Calculated properties

Compound; Space group; System; Functional; Result
RhCo6Pt; P-6m2, No. 187; -; PBEsol; minimum optical phonon frequency ω_min at the Γ point (imaginary modes negative) 101.6 cm^-1
KSrAs; P4/nmm, No. 129; -; PET-OMAD-S+D3(BJ) (machine-learned potential); minimum optical phonon frequency ω_min at the Γ point (imaginary modes negative) 32.80 cm^-1
Au8InSn2; C2/m, No. 12; -; PBEsol; minimum optical phonon frequency ω_min at the Γ point (imaginary modes negative) 30.47 cm^-1
YRu2GeP; I4mm, No. 107; -; HSE06; minimum optical phonon frequency ω_min at the Γ point (imaginary modes negative) 136.0 cm^-1
Pd2In3Bi; Fmm2; -; HSE06; minimum optical phonon frequency ω_min at the Γ point (imaginary modes negative) 67.12 cm^-1
NaBa2O6Br; Fm-3m, No. 225; -; MACE-MPA-0 (machine-learned potential); minimum optical phonon frequency ω_min at the Γ point (imaginary modes negative) 112.8 cm^-1
Mg14Si5O24; Pbam; -1% biaxial strain in the (001) plane; PBEsol; minimum optical phonon frequency ω_min at the Γ point (imaginary modes negative) 114.5 cm^-1
Sr2In6Ge; P-3m1, No. 164; -; MACE-MPA-0 (machine-learned potential); minimum optical phonon frequency ω_min at the Γ point (imaginary modes negative) 16.01 cm^-1
Au4AgSn; C2/m, No. 12; -; PET-MAD-S 1.6 (machine-learned potential); minimum optical phonon frequency ω_min at the Γ point (imaginary modes negative) 44.83 cm^-1
LuLiSn2; P4/nmm, No. 129; -; PET-OMAD-S (machine-learned potential); minimum optical phonon frequency ω_min at the Γ point (imaginary modes negative) 47.58 cm^-1
YSc2Al3N6; Cm; -; PET-MAD-S 1.6 (machine-learned potential); minimum optical phonon frequency ω_min at the Γ point (imaginary modes negative) -59.08 cm^-1
LaCo2Ge2; I4/mmm, No. 139; -; PBEsol; minimum optical phonon frequency ω_min at the Γ point (imaginary modes negative) 130.9 cm^-1
Rh2AgGe; Fm-3m, No. 225; -; HSE06; minimum optical phonon frequency ω_min at the Γ point (imaginary modes negative) 149.6 cm^-1
Mg2Zn2SeTe3; P-4m2, No. 115; -; MACE-MPA-0 (machine-learned potential); minimum optical phonon frequency ω_min at the Γ point (imaginary modes negative) 43.65 cm^-1
GeH3Cl (chlorogermane); Cmc21, No. 36; pressurized to 2 GPa; r²SCAN+D3(BJ); minimum optical phonon frequency ω_min at the Γ point (imaginary modes negative) 57.67 cm^-1
HgMgSeTe; R3m, No. 160; -; r2SCAN; minimum optical phonon frequency ω_min at the Γ point (imaginary modes negative) 25.33 cm^-1
Mg2AgAlSe4; I-42m, No. 121; -; PBEsol; "minimum optical phonon frequency ω_min at the Γ point (imaginary modes negative) 42.75 cm^-1; direction-averaged optical dielectric constant 5.820; polarization-averaged long-wavelength refractive index 2.413"
GdBi2O4Cl; P4/mmm, No. 123; (001) in-plane biaxial strain of -2%; HSE06; minimum optical phonon frequency ω_min at the Γ point (imaginary modes negative) 59.85 cm^-1
Sc2InGaO6; R3, No. 146; -; MACE-MPA-0 (machine-learned potential); minimum optical phonon frequency ω_min at the Γ point (imaginary modes negative) 143.1 cm^-1
Mg8SeTe7; R3m, No. 160; -; MACE-MPA-0 (machine-learned potential); minimum optical phonon frequency ω_min at the Γ point (imaginary modes negative) 17.44 cm^-1
In5P2As3; I-4m2, No. 119; -; PBEsol; minimum optical phonon frequency ω_min at the Γ point (imaginary modes negative) 41.55 cm^-1
GaAl2P3; P3m1, No. 156; uniaxial [0001] strain of +0.8%; MACE-MPA-0 (machine-learned potential); minimum optical phonon frequency ω_min at the Γ point (imaginary modes negative) 83.53 cm^-1
Mg2HgZnS4; I-42m, No. 121; -; PET-OMat-S+D3(BJ) (machine-learned potential); minimum optical phonon frequency ω_min at the Γ point (imaginary modes negative) 48.28 cm^-1
C28H14Cl2N4; P-1; +2.25% biaxial strain in the (001) plane, other dimensions held; r²SCAN+D3(BJ); minimum optical phonon frequency ω_min at the Γ point (imaginary modes negative) 41.90 cm^-1